First-principles data

monoclinic ZrO2, space group P21/c, clamped to the polar phase's (111) plane at +3% biaxial strain, in its own lowest orientation by r2SCAN+rVV10 -> average Born effective charge of Zr 5.32 e, average Born effective charge of O -2.66 e
Zr-doped m-HfO2 (P21/c), 25 cat% Zr, stress-free, one quasi-random Hf24Zr8O64 cell by r2SCAN+rVV10 -> average Born effective charge of Zr 5.23 e, average Born effective charge of Hf 5.16 e, average Born effective charge of O -2.59 e
vacancy-compensated N-doped tetragonal ZrO2 (P42/nmc), with N on 3.12% of anion sites and vacancies on 1.56% of O sites, clamped to the polar phase's (001) plane at +2% biaxial strain, in its own lowest orientation, Zr32O61N2 cell by r2SCAN+rVV10 (remark: the tetragonal cell is distorted, and is tetragonal only on average) -> average Born effective charge of Zr 5.20 e, average Born effective charge of O -2.62 e, average Born effective charge of N -3.20 e
defective monoclinic ZrO2 (P21/c) containing non-charge-compensated O vacancies, 3.12% of O sites, stress-free, Zr32O62 cell by r2SCAN+rVV10 -> average Born effective charge of Zr 5.21 e, average Born effective charge of O -2.69 e
defective monoclinic ZrO2 (P21/c) containing non-charge-compensated O vacancies, 3.12% of O sites, clamped to the polar phase's (001) plane at 0% biaxial strain, in its own lowest orientation, Zr32O62 cell by r2SCAN+rVV10 -> average Born effective charge of Zr 5.21 e, average Born effective charge of O -2.69 e
monoclinic (P21/c) HfO2 in which Zr takes 25% of the metal sites by successively filling neighbouring metal planes normal to the a axis of the polar structure, stress-free, Hf24Zr8O64 cell by r2SCAN+rVV10 -> average Born effective charge of Zr 5.25 e, average Born effective charge of Hf 5.16 e, average Born effective charge of O -2.59 e
polar orthorhombic (Pca21) HfO2 with Zr on 75% of the cation sites, stress-free, one quasi-random Zr24Hf8O64 cell by r2SCAN+rVV10 -> average Born effective charge of Zr 5.36 e, average Born effective charge of Hf 5.26 e, average Born effective charge of O -2.67 e